Simulation summary

Q: What does PBE give for Ta2TiVC4 [C2/m]?
A: The density of states within about 0.2 eV of the Fermi energy is 0.407 states/eV per atom.

Task: estimate the LDA result for SrPb [Cmcm, #63].
Answer: density of states within about 0.2 eV of the Fermi energy 0.440 states/eV per atom and mean carrier speed at the Fermi energy 4.492 10⁵ m/s

Q: What does PBEsol give for PdZnPb$_{8}$ [C222, #21] (under biaxial strain of +0.8% in the (010) plane) (remark: doubtful: the k-mesh, or the interpolation on it, may be too coarse)?
A: The density of states within about 0.2 eV of the Fermi energy is 0.512 states/eV per atom.

Q: What does r2SCAN give for Ti$_{3}$Co$_{3}$GeSi$_{2}$ [P-62m, #189] (at a pressure of 12 GPa)?
A: The density of states within about 0.2 eV of the Fermi energy is 0.634 states/eV per atom.

Q: What does AM05 give for BaCaRuO$_{4}$ [I4mm, #107] (under biaxial strain of -3% in the (001) plane)?
A: The density of states within about 0.2 eV of the Fermi energy is 0.416 states/eV per atom.

Q: What does PBEsol give for RuCu$_{2}$Al [Fm-3m, #225] (same cell size and shape as ZrCu$_{2}$Al)?
A: The density of states within about 0.2 eV of the Fermi energy is 0.713 states/eV per atom, the mean carrier speed at the Fermi energy is 3.313 10⁵ m/s, the free-carrier plasma energy averaged over all directions is 4.295 eV and the product of resistivity and electron mean free path, averaged over directions is 10.94 10⁻¹⁶ Ω m².

Q: What does PBEsol give for a two-dimensional crystal of Sn$_{2}$WCrS$_{8}$ (biaxially strained in plane by +4.5%) (remark: doubtful: the average over energy may be far from the value at the Fermi level itself, and can even change the other way)?
A: The density of states within about 0.2 eV of the Fermi energy is 0.408 states/eV per atom.

Q: What does PBEsol give for CoZnO$_{2}$ [P-6m2, #187]?
A: The density of states within about 0.2 eV of the Fermi energy is 0.500 states/eV per atom and the spin polarisation in the vicinity of the Fermi level is -90.51 %.